We ran py-sc-fermi, on r2SCAN's energies with HSE06's band edges on O4 Sn1 Ti1 (Cmmm) and found that its E_F − E_VBM (T = 300 K) is 0.99 eV, its log10 valence-band hole density (cm⁻³, T = 300 K) is 3.1 and its log₁₀(N_A/cm⁻³) for all dissolved acceptor atoms is 18.7.